DFT results

formula	case	theory	remark	result
gas-phase oxidative addition of H2S to Rh(CH2CHCH2)(CO)2 to form RhH(CH2CHCH2)(SH)(CO)2	-	ωB97M-V//ωB97X-D3(BJ)	-	Eckart tunneling factor at the highest transition state (100 °C) 1.4; Eckart tunneling factor at the highest transition state (200 °C) 1.2; Eckart tunneling factor at the highest transition state (300 °C) 1.1; Eckart tunneling factor at the highest transition state (400 °C) 1.1
the reaction Co(CO)3(NO)* → Co(CO)2(NO)* + CO* on Co/Si-terminated CoSi(100) precovered with 4.3 I per nm²	1.17 nm² cell	rev-vdW-DF2	this method missed its lab check on clean surfaces' barriers; the barrier may be far too high, as the top wasn't joined to the reactant; any barrier to entering the layer is left out; no saddle, as the path falls straight to the products	energy of the proposed path's top relative to the gas-phase reactant -1.04 eV
cation–anion co-doped tetragonal Hf0.5Zr0.5O2 (P42/nmc) with La on 6.25% of cation sites and Cl on 3.12% of anion sites	stress-free, Hf15Zr15La2O62Cl2 SQS supercell, one configuration	HSE06 on r2SCAN+rVV10 geometries	the same calculation in r2SCAN+rVV10 missed its lab check; the tetragonal cell is distorted, and is tetragonal only on average	energy relative to the polar Pca21 phase 19.5 meV per formula unit
amorphous phase of In-Ga-Zn-O with 3:1:1 cation stoichiometry	O atom (bonded to 2 In, 1 Ga and 1 Zn; 3.47 Å from the defect) at an O vacancy (charge +2; the missing O was bonded to 3 In and 1 Zn; nearest metals In at 2.2 Å, In at 2.4 Å, Zn at 2.7 Å, In at 2.7 Å and Zn at 2.9 Å)	DFT-r2SCAN	not checked against measurements; a learned potential made the glass; without the cell's charged background, about 0.2 eV higher per unit of positive charge; with the core hole its sign may differ	initial-state O 1s binding-energy shift (relative to its element's mean in the defect-free film) 0.38 eV; initial-state O 1s binding-energy shift (relative to the same atom without the defect) 0.17 eV
Cl at the Σ = 5 (310)[001] symmetric tilt grain boundary in bcc W	dopant on W site, 6.3 dopant atoms/nm²	PBEsol + spin-orbit coupling + Landauer transport	the same calculation in r2SCAN missed its lab check on pure metals' clean boundaries; the solute changed the boundary's structure; may not be converged	specific resistance added to the clean boundary's 1.05 fΩ m²; specific resistance 2.29 fΩ m²; mean electron reflection probability 64.9 %; Landauer conductance per area 0.2833 ×10¹⁵ S/m²
CuCl2 (001) surface	reaction Cu(NMe2)2* → Cu vacancy + Cu(NMe2)2(g) at a top Cu atom (originally bonded to 4 Cl), A = 1.67 nm² per surface cell	r2SCAN+rVV10	not checked against measurements; a lower magnetic state may exist; a state may be metastable; another spin state is close in energy; its electronic state is in doubt	desorption energy of the etch product 2.77 eV
gallium nitride (GaN)	cadmium–manganese complex (Cd_Ga–Mn_Ga), charge -1, spin 2, about Cs symmetry, nucleus: Cd with 4 N at 2.17 to 2.22 Å, part of the defect, 3.1 Å from the atom with the most spin	DD-PBE0 on HSE06 geometries	-	net spin on the atom (in its Voronoi cell) 0.002 electrons
(0001)-oriented β-Si3N4 covered by NH2 and NH species at respective areal densities of 6.0 and 6.0 per nm²	etch step (*N)2(*NH)ZrF + HF(g) + H2O(g) → (*N)2ZrF2···*NH2 + H2O(g) (HF adding across the Zr-N back bond (to *NH), with H2O as the proton's relay; Zr in place of the reacting Si atom; the site also has a dative bond to *NH), 1.50 nm² slab model	transition-state theory on rev-vdW-DF2//r2SCAN+rVV10	r2SCAN+rVV10 missed its lab check on barriers; a proton is already shared or passed in the adsorbed state	log10 of the rate constant of crossing the barrier in s⁻¹ (from the adsorbed state, 25 °C) 1.9; log10 of the rate constant of crossing the barrier in s⁻¹ (from the adsorbed state, 250 °C) 6.3; log10 of the rate constant of crossing the barrier in s⁻¹ (from the adsorbed state, 600 °C) 8.6
interstitial C close to the interfaces between SiO2 and both polar basal faces of 4H-SiC (model 3)	position 0.6 Å inside a-SiO2 from interface 2, SiO2 on the (000-1) C face of 4H-SiC, charge state +2: 1 C + 1 O, charge state -2: 1 C + 1 H + 1 O + 1 Si	HISS	one site in one model; includes a wider rearrangement of the stack; the defect moves or rebonds away from this site; the same calculation in HSE06 missed its lab check	transition level above valence band of 4H-SiC (0/-2) 3.65 eV
bare Pt(111)	surface Pt atom (bonded to 9 Pt, and to As of the adsorbate; 0.1 Å above the adsorbate-free surface's top heavy atom) beside intact adsorbed AsH3, coverage 0.94 per nm²	RPBE ΔSCF on r2SCAN+rVV10 geometries	its lab check passed, but had no case like this; at best metastable, as a reacted form is lower	core-level Pt 4f7/2 binding energy (from the Fermi level, calibrated to one measured line) 71.58 eV; core-level Pt 4f7/2 binding-energy shift (relative to the substrate's own line) 0.52 eV
stepped Ir(100) surface with a single Pt adatom at a close-packed step	-	DFT-PBEsol	-	energy at the step's foot relative to the terrace -0.342 eV
atomic H adsorbed on Si-terminated NbSi2(10-12) precovered with 5.9 N per nm²	1.53 nm² cell	r2SCAN+rVV10//rev-vdW-DF2	the same calculation in rev-vdW-DF2 missed its lab check on clean surfaces; the surface itself rearranges; the layer has a lower arrangement that the search missed	formation energy (against H2(g)) -0.54 eV; change in adsorption energy from the clean surface (positive if weaker) 0.00 eV